gaseous NiMe2(cod) (name: (1,5-cyclooctadiene)dimethylnickel) was studied in ωB97X-D3(BJ), where its q_Hirshfeld(Ni) equals 0.08 e, its Hirshfeld charge on each CH3 ligand equals -0.16 e and its Hirshfeld charge on the 1,5-cyclooctadiene ligand equals 0.25 e.
Within harmonic transition-state theory on r2SCAN+rVV10//rev-vdW-DF2, the elementary step HI_ad → H_ad + I_ad on the Rh(111) surface in the presence of 3.0 coadsorbed PF3 per nm² (1.01 nm² cell) (remark: the same calculation in rev-vdW-DF2 missed its lab check on clean surfaces' barriers; any barrier to entering the layer is left out; the saddle is mainly another motion than the bond's breaking; the slab's lower magnetic state isn't used) is found to have a log₁₀ of the reaction probability per gas-surface collision at 300 °C, without blocking by the layer of 0.0.